DFT results

compound; space group; case; method; remark; result
SrPtTeO6; P312; biaxially strained by -1.5% in the (0001) plane; GGA-PBEsol; -; "energy relative to the unstrained cell 5.301 meV/atom; mean in-plane stress, positive in tension -4.027 GPa"
ordered Mg0.25Hg0.75Se0.25Te0.75; R3m; biaxially strained by -1.6% in the (0001) plane; GGA-PBEsol; -; "energy relative to the unstrained cell 3.898 meV/atom; mean in-plane stress, positive in tension -1.200 GPa"
Ga2S2Te; I41md; biaxially strained by +0.75% in the (110) plane; GGA-PBEsol; -; "energy relative to the unstrained cell 0.456 meV/atom; mean in-plane stress, positive in tension 0.381 GPa"
magnesium carbodiimide (MgCN2); R-3m; [11-20] axis strained uniaxially by -0.8%; GGA-PBEsol; -; "energy relative to the unstrained cell 0.309 meV/atom; uniaxial stress, positive in tension -0.974 GPa"
GeSi3; R3m; -1.6% biaxial strain in the (0001) plane; DFT-LDA; -; "energy relative to the unstrained cell 6.958 meV/atom; mean in-plane stress, positive in tension -3.483 GPa"
scheelite-type barium tungsten oxide; I41/a; biaxially strained by +2% in the (001) plane; GGA-PBEsol; -; "energy relative to the unstrained cell 4.231 meV/atom; mean in-plane stress, positive in tension 1.990 GPa"
Cu4ZrS4 (copper zirconium sulfide); I-42m; biaxially strained by +1.6% in the (110) plane; MACE-MPA-0 (machine-learned potential); -; "energy relative to the unstrained cell 3.765 meV/atom; mean in-plane stress, positive in tension 1.945 GPa"
La2Pd2O5; P42/m; +4.5% shear strain between [001] and [110]; GGA-PBEsol; -; "energy relative to the unstrained cell 4.452 meV/atom; shear stress 2.299 GPa"
ordered Mg0.5Hg0.5SnAs1.5P0.5; P1; biaxially strained by +0.75% in the (001) plane; GGA-PBEsol; -; "energy relative to the unstrained cell 0.600 meV/atom; mean in-plane stress, positive in tension 0.478 GPa"
Ga3AlN2P2; Cm; +0.75% uniaxial strain along [010]; r2SCAN meta-GGA; -; "energy relative to the unstrained cell 0.544 meV/atom; uniaxial stress, positive in tension 1.516 GPa"
Zr-Ir-Zn compound ZrIr2Zn; P4/mmm; biaxially strained by -1.5% in the (110) plane; PET-OMat-S (machine-learned potential); -; "energy relative to the unstrained cell 8.852 meV/atom; mean in-plane stress, positive in tension -6.044 GPa"
MgMoN2; P63/mmc; +1.5% biaxial strain in the (10-10) plane; GGA-PBEsol; -; "energy relative to the unstrained cell 7.502 meV/atom; mean in-plane stress, positive in tension 8.161 GPa"
Sr2TeI2; P-3m1; -1% biaxial strain in the (0001) plane; vdW-DF-cx; -; "energy relative to the unstrained cell 0.900 meV/atom; mean in-plane stress, positive in tension -0.371 GPa"
Mn-Pt compound Mn3Pt; Pm-3m; biaxially strained by +3% in the (110) plane; PET-OMat-S (machine-learned potential); -; "energy relative to the unstrained cell 25.33 meV/atom; mean in-plane stress, positive in tension 9.213 GPa"
ordered In0.4Ga0.6As0.4Sb0.6; R3m; under biaxial strain of +1% in the (10-10) plane, other dimensions fixed; GGA-PBEsol; -; "energy relative to the unstrained cell 2.095 meV/atom; mean in-plane stress, positive in tension 1.177 GPa"
double perovskite LiLa2NbO6; -; under +4.5% shear between [001] and [010]; GGA-PBEsol; -; "energy relative to the unstrained cell 5.242 meV/atom; shear stress 2.942 GPa"
CuAu-I ordered InGaAs2; P-4m2; +3% uniaxial strain along [001], other dimensions held; PET-OMat-S+D3(BJ) (machine-learned potential); -; "energy relative to the unstrained cell 6.142 meV/atom; uniaxial stress, positive in tension 2.506 GPa"
Rb2ZnGeSe4; I-42m; biaxially strained by -2% in the (100) plane; PET-MAD-S 1.6 (machine-learned potential); -; "energy relative to the unstrained cell 4.959 meV/atom; mean in-plane stress, positive in tension -1.429 GPa"
gallium monoarsenide (GaAs); P42/mnm; biaxially strained by +2.4% in the (001) plane; r2SCAN meta-GGA; -; "energy relative to the unstrained cell 11.18 meV/atom; mean in-plane stress, positive in tension 3.034 GPa"
MgCd2S3 (magnesium cadmium sulfide); P-3m1; under biaxial strain of -1.5% in the (0001) plane, other dimensions fixed; PET-OMAD-S (machine-learned potential); -; "energy relative to the unstrained cell 5.023 meV/atom; mean in-plane stress, positive in tension -2.928 GPa"
Sb2SnSe5; P1; biaxially strained by -1.6% in the (001) plane; SevenNet-l3i5+D3(BJ) (machine-learned potential); -; "energy relative to the unstrained cell 1.088 meV/atom; mean in-plane stress, positive in tension -0.353 GPa"
fluorite-type PtIn2; -; biaxially strained by +2.4% in the (111) plane; r2SCAN meta-GGA; doubtful; energy relative to the unstrained cell 10.36 meV/atom
beta-MoSi2; P6222; +3.6% shear strain between [1-100] and [0001]; r2SCAN meta-GGA; -; "energy relative to the unstrained cell 8.417 meV/atom; shear stress 5.630 GPa"
ordered AlSI0.5Br0.5; Cm; under +3.6% shear between [010] and [100]; PET-OMat-S+D3(BJ) (machine-learned potential); -; "energy relative to the unstrained cell 1.027 meV/atom; shear stress 0.331 GPa"
Al2BP3; Imm2; biaxially strained by +2.25% in the (001) plane; DFT-LDA; -; "energy relative to the unstrained cell 9.052 meV/atom; mean in-plane stress, positive in tension 3.755 GPa"
PtCoO2 delafossite; -; biaxially strained by +1.2% in the (0001) plane; SCAN; -; "energy relative to the unstrained cell 4.287 meV/atom; mean in-plane stress, positive in tension 5.801 GPa"
Li3MoO3F3; R3; under biaxial strain of +2% in the (0001) plane, other dimensions fixed; r2SCAN meta-GGA; -; "energy relative to the unstrained cell 3.977 meV/atom; mean in-plane stress, positive in tension 2.987 GPa"
CuAu-type copper indium disulfide; -; biaxially strained by +1.5% in the (110) plane; revTPSS; -; "energy relative to the unstrained cell 1.387 meV/atom; mean in-plane stress, positive in tension 0.833 GPa"
BaScGeF; P4/nmm; biaxially strained by +1% in the (110) plane; SevenNet-0 (machine-learned potential); -; "energy relative to the unstrained cell 1.263 meV/atom; mean in-plane stress, positive in tension 0.775 GPa"
In4NAs3; Amm2; under biaxial strain of -2.25% in the (001) plane, other dimensions fixed; MACE-MPA-0 (machine-learned potential); -; "energy relative to the unstrained cell 10.59 meV/atom; mean in-plane stress, positive in tension -3.114 GPa"
B2NP; P3m1; under biaxial strain of +3% in the (10-10) plane, other dimensions fixed; r2SCAN meta-GGA; -; "energy relative to the unstrained cell 28.10 meV/atom; mean in-plane stress, positive in tension 16.25 GPa"
wolframite-type scandium orthotantalate; -; -3% strain along the [010] axis, no transverse cell relaxation; DFT-LDA; -; "energy relative to the unstrained cell 9.083 meV/atom; uniaxial stress, positive in tension -7.754 GPa"